First-principles data

ordered In0.5Al0.5N in No. 156, +1.5% biaxial strain in (0001), no Poisson relaxation by LDA (remark: doubtful) -> static dielectric constant 10.9
NaNO2 in Imm2, +4.5% shear strain between [001] and [100] by PBEsol -> static dielectric constant 5.0 [measured: unstrained NaNO2 (Imm2): static permittivity 8 (single crystal, 300 K, largest value)]
BaLiTeF in No. 129 by PBEsol -> static dielectric constant 11.1
α-quartz BeF2 in P3121, +0.75% shear strain between [11-20] and [0001] by PBE -> static dielectric constant 3.4
rutile-type SiO2, +3% uniaxial deformation along [110] by PBEsol -> static dielectric constant 12.4 [measured: unstrained SiO2 (amorphous, silica glass): static permittivity 3.8 (298 K)]
columbite TiO2, +1.5% (010) biaxial strain by PBE -> static dielectric constant 131.6 [measured: unstrained TiO2 (rutile, P42/mnm): static permittivity 173 (single crystal, along the principal crystal axis)]
anti-CdCl2-type Cs2O by r2SCAN+D3(BJ) -> static dielectric constant 11.0
ordered AlP0.4As0.6 in No. 160, +1% (0001) biaxial strain by PBE -> static dielectric constant 11.2